When the O self-interstitial next to the O self-interstitial in HZO in Pc, #7 (polar orthorhombic phase, Hf and Zr in alternate (001) planes, charge +1, spin 1/2, about C1 symmetry, nucleus: Zr with 7 O at 2.04 to 2.25 Å, 2.18 Å from the atom with the most spin) is calculated with r2SCAN on HSE06 geometries (remark: this charge is never the stable one; the isotropic part is numerically unsure by about 3 MHz; the isotropic part lacks core polarization; in a test radical the isotropic part was over 25% off the all-electron value), the ⁹¹Zr Fermi contact term A_iso is 2.40 MHz. When an interstitial H atom next to F substituting for O in monoclinic zirconia (charge +1, spin 1/2, on the O site with 3 Zr at a mean 2.09 Å, about C1 symmetry, nucleus: Zr with 7 O at 2.05 to 2.25 Å, 3.34 Å from the atom with the most spin) is calculated with DD-PBE0 on HSE06 geometries (remark: hardly checked against measurements for such a metal; this charge is never the stable one; much of the isotropic part may be the PAW potential's error; the isotropic part is numerically unsure by about 3 MHz; the orbital term is left out, and may be large; the isotropic part lacks core polarization), the ⁹¹Zr Fermi contact term A_iso is -7.62 MHz.